Crystal, Case, Method, Remark, Result
"clean Si(001)-2×1, strained by −1.5% in its plane", "reaction C (second layer) + Si (top layer) → C (top layer) + Si (second layer) (direct exchange between the top two layers; the two bonded atoms swap places directly, with no adatom or vacancy to help), 2.29 nm² cell", rev-vdW-DF2//r2SCAN+rVV10, not checked against measurements; a bare dimer is flat rather than buckled in some state, ΔE_rxn -0.16 eV; reaction energy to the product at the most stable site found -0.34 eV
polar Pca2₁ phase of Hf0.5Zr0.5O2 with 6.25 cat.% Sc and compensating vacancies on 1.56% of O sites, "ε = +2% (biaxial), (001) film, Hf15Zr15Sc2O63 SQS supercell, uniform P reversal, spacer and polar layers trading places", r²SCAN, not checked against measurements, energy barrier for polarization reversal 12.0 meV per formula unit; E_reversed − E_initial (dopants fixed in place) 4.9 meV per formula unit; half of the polarisation reversal 2P_s along the c-axis 40.1 μC/cm²
hydroxyl-covered monoclinic HfO2(-111) with OH densities of 2.3 nm⁻² (terminal) and 2.3 nm⁻² (bridging), "Si atom (bonded to 2 N and 2 C) of intact adsorbed SiMe2(NMe2)2, adsorbed at an areal density of 0.76/nm²", r2SCAN ΔSCF on r2SCAN+rVV10 geometries, "its lab check passed, but had no case like this", "EB(Si 2p3/2) (adsorbate-free surface E_vac = 0, calibrated to one experimental line) 106.26 eV"
gas-phase dissociative ionization e⁻ + GeHMe2Cl → GeMe2Cl + H⁺ + 2 e⁻, -, CCSD(T)//ωB97X-D3(BJ), not checked against measurements, thermochemical threshold at 0 K 17.19 eV
gas-phase reaction Al(hfac)Cl2 → Al(hfac)Cl + Cl, hfac: hexafluoroacetylacetonate, RPBE//PBE0-D3(BJ), not checked against measurements, "heat of reaction, ΔH, at 298 K 413.7 kJ mol⁻¹"
Si (elemental silicon), "vacancy-vacancy pair (Vac(Si)–Vac(Si)), most favourable atomic arrangement for each defect charge", HSE, the spin is unsure, "defect level E(+1/0) − Ev, hydrostatic strain with ΔV/V₀ = -1.5% 0.134 eV; defect level E(+1/0) − Ev, hydrostatic strain with ΔV/V₀ = +1.5% 0.208 eV; ε(+1/0) − E_VBM at +2% (001) biaxial strain, lowest-energy orientation 0.037 eV; CTL (+1/0) from the valence band edge at -1% strain, [110] uniaxial loading, most favourable orientation 0.052 eV; CTL (+1/0) from the valence band edge at +1% strain, [110] uniaxial loading, most favourable orientation 0.142 eV"
fivefold-coordinated site on the α-AlF3 (01-12) surface, "ligand transfer F* + BBr3 → Br* + BFBr2, which hands Br to a top Al atom (originally bonded to 5 F), cell area 1.92 nm²", ωB97M-V//r2SCAN+rVV10, r2SCAN+rVV10 missed its lab check on barriers; a lower path may exist, "intrinsic activation energy (relative to the adsorbed reactant) 0.53 eV; relative energy of the transition state, with the separated reactants as zero -0.61 eV; transition-state energy relative to the adsorbed products 0.78 eV"
clean (0001)-oriented α-Al2O3 surface, "C atom (bonded to N and 3 C; one of 2 alike) of intact adsorbed SiH2(NHtBu)2, adsorbed at an areal density of 0.73/nm²", PBEsol ΔSCF on r2SCAN+rVV10 geometries, "its lab check passed, but had no case like this; partly dissociated, with a bond stretched by over 18%; a bond of the surface opens", "EB(C 1s) (adsorbate-free surface E_vac = 0, calibrated to one experimental line) 291.21 eV"
interstitial C at the coincidence interface of tetragonal MoSi2(110) with bcc Ta(110), "one solute atom per 1.06 nm², matched at 3:7 surface cells, rotated by 24.7°, Ta strained by 1.4% and -3.1%", RPBE, "the same calculation in r2SCAN missed its lab check; an idealized interface, with no sites tried inside the Ta; the conductor would break within itself first", "change in ideal work of separation per segregant atom, Rice-Wang thermodynamic model, segregant on the MoSi2 fracture surface (negative if embrittling) 0.68 eV"
InGaZnO4 (amorphous), "O atom (bonded to 3 In and 1 Zn; 2.73 Å from the defect) at an O vacancy holding one H (charge +1; as H on metal; the missing O was bonded to 3 In; nearest metals In at 2.0 Å, In at 2.1 Å, In at 2.3 Å, Zn at 3.1 Å and In at 3.1 Å)", r²SCAN, such values missed their lab check; a learned potential made the glass, ¹⁷O quadrupolar coupling constant C_Q -2.13 MHz; quadrupolar asymmetry parameter ηQ 0.87
"HfO2:La,Nb (6.25 and 6.25 cat%, respectively) in the monoclinic P21/c phase", "fully relaxed, single Hf28La2Nb2O64 SQS", DFT-LDA, not checked against measurements, ⟨ε∞⟩ 5.12
gaseous AsH2(SiMe3), name: (trimethylsilyl)arsine, ωB97X-D3(BJ), -, ZPVE 3.480 eV
the reaction Al(CH3)F* → AlF* + CH3* on Mo(110), -, optB88-vdW//rev-vdW-DF2, this method puts whole depositions too far uphill, reaction energy with each species adsorbed separately -0.51 eV
"AlN(10-10), with one NH2 on each top Al and one H on each top N, after adsorbing 1.1 HF per nm²", cell area 0.93 nm², r2SCAN+rVV10, from a provisional projection, "baseline mean ICOHP per surviving Al–N back bond, prior to modification, surface Al that goes on to bond 1 added F -5.41 eV; mean ICOHP of the intact Al–N back bonds after modification, for surface Al bonded to 1 added F -5.61 eV"
an isolated pair of neutral H and Pt atoms, "lowest electronic state found, the interaction energy over the bare nuclei's repulsion", scalar-relativistic r2SCAN, "not checked against measurements; lacks spin-orbit coupling, which matters here", screening function φ(0.45 Å) 0.0724; screening function φ(0.5 Å) 0.0584; screening function φ(0.6 Å) 0.0378; screening function φ(0.7 Å) 0.0241; screening function φ(0.8 Å) 0.0148; screening function φ(0.9 Å) 0.00825
bond-breaking step that turns adsorbed AlClI2 into adsorbed AlI2 plus chlorine adatom on Al/Rh-terminated RhAl(110), -, rev-vdW-DF2, this method missed its lab check; the saddle has no imaginary mode on a rigid slab, ETS relative to the gas-phase reactant -2.44 eV
Ti(0001) substrate with a pseudomorphic Hf coating, 3-layer film, r2SCAN+rVV10, the slab's magnetism may be an artefact, "electron work function 4.66 eV; shortest bond from the contact layer to a substrate Ti atom 3.04 Å; top-layer spin magnetic moment per atom (Hirshfeld, absolute value) 0.48 μ_B; surface d-band center vs. EF, top layer 1.69 eV"
the reaction NH* → H* + N* on Rh(111) precovered with 4.0 C per nm², 1.01 nm² cell, r2SCAN+rVV10//rev-vdW-DF2, "the same calculation in rev-vdW-DF2 missed its lab check on clean surfaces' barriers; the layer rearranges into a higher form than its reference, and a lower one may exist; the slab's lower magnetic state isn't used", energy barrier for the surface reaction from the adsorbed initial state 1.23 eV
gas-phase dissociative ionization e⁻ + Co(iPr-amd) → Co⁺ + iPr-amd + 2 e⁻, "iPr-amd: N,N'-diisopropylacetamidinato", PBE0-D3(BJ)//ωB97X-D3(BJ), not checked against measurements, thermochemical threshold at 0 K 10.62 eV
wurtzite AlN containing 8.33 at.% indium relative to total cations, "(0001) film, equibiaxial strain -2%, one SQS realization (Al44In4N48), single polarization domain", DFT-LDA, not checked against measurements, elastic stiffness C11 410 GPa; elastic stiffness C12 169 GPa; elastic stiffness C13 116 GPa; elastic stiffness C33 419 GPa; elastic stiffness C44 99 GPa
GaN (gallium mononitride), "vacancy-hydrogen pair (Vac(Ga)–H(i)), total spin moment of 1 μB in the -1 charge state and 0 μB in the -2 charge state", r²SCAN, this method missed its lab check, E(-/2-) - E_VBM 1.27 eV; E_CBM - E(-/2-) 1.10 eV
D0a MoNi3, in the setting with a < b, r²SCAN, not checked against measurements, percentage Mo s character of the projected density of states at the Fermi level 1 %; Mo p contribution to the projected density of states at the Fermi level 1 %; Mo-d fraction of the projected DOS at the Fermi energy 34 %; percentage Ni s character of the projected density of states at the Fermi level 5 %; Ni p contribution to the projected density of states at the Fermi level 3 %; Ni-d fraction of the projected DOS at the Fermi energy 56 %
a-InZnO (In:Zn = 1:1), "O atom (bonded to 3 In and 1 Zn; 2.85 Å from the defect) at an O vacancy (charge 0; the missing O was bonded to 1 In and 3 Zn; nearest metals In at 1.5 Å, Zn at 1.7 Å, Zn at 2.4 Å, Zn at 2.4 Å and In at 3.4 Å)", r²SCAN, not checked against measurements; a learned potential made the glass; with the core hole its sign may differ, "O 1s binding energy shift in the initial-state approximation, relative to the O mean in the pristine film 0.16 eV; ΔEB(O 1s, initial state) with respect to the same site in the defect-free cell -0.14 eV"
one Zr atom on a free-standing trigonal-prismatic (1H) TaS2 monolayer lacking one S atom in the upper face and the S atom directly beneath it, -, r2SCAN+rVV10 on rev-vdW-DF2 geometries, "this method missed its lab check; noisy, as this method makes the sheet falsely magnetic", "Eb at the lowest-energy site, relative to the free atom (positive = bound) 6.93 eV; saddle-point energy for passing through, measured from the free-atom limit -4.26 eV; ΔE at the most stable site, relative to an adatom on the defect-free sheet -0.14 eV; energy relative to an adatom on the pristine sheet at the transition state for passing through 2.53 eV"